First-principles data

[r²SCAN] KAlICl3 (Pna21): energy above competing phases = 19 meV/atom
[r²SCAN] PaFe2P2 (I4/mmm): energy above competing phases = -22 meV/atom, states at Fermi level = 0.50 per eV per atom
[PBE] orthorhombic Rb2PtP2 (#63): energy above competing phases = -105 meV/atom
[HSEsol] tetragonal Li2CdSiS4 (#82): energy above competing phases = 10 meV/atom
[r2SCAN+rVV10] trigonal GaZrTe (#164): energy above competing phases = 49 meV/atom
[r²SCAN] CaB2O4 (P21/c): energy above competing phases = 28 meV/atom
[r²SCAN] tetragonal K2InBi (#110): energy above competing phases = 85 meV/atom
[r2SCAN+rVV10] hexagonal KBaAs (#194): energy above competing phases = -55 meV/atom
[r2SCAN+U] monoclinic RbCuCoF6 (#9): energy above competing phases = 1 meV/atom
[r2SCAN+U] Na3NiF6 (P21/c): energy above competing phases = -17 meV/atom
[r²SCAN] LaCo (R-3m): energy above competing phases = 16 meV/atom, states at Fermi level = 0.70 per eV per atom
[r2SCAN+rVV10] Rb4BiSnI3 (R3m): energy above competing phases = 33 meV/atom, cohesive energy = 2.75 eV/atom